First-principles data

We ran PBEsol on HSE06 geometries on Cl on O's site next to F on O's site in monoclinic ZrO2 (P21/c) (charge -1, spin 1/2, on the O site with 3 Zr at a mean 2.09 Å and the O site with 3 Zr at a mean 2.09 Å, about C1 symmetry, nucleus: Zr with 6 O at 2.09 to 2.37 Å and 1 Cl at 2.49 Å, with the most spin) (remark: hardly checked against measurements for such a metal; this charge is never the stable one; the orbital term is left out, and may be large; the isotropic part lacks core polarization) and found that its ⁹¹Zr dipolar hyperfine term T (A∥ = a_iso + 2T) is -8.55 MHz.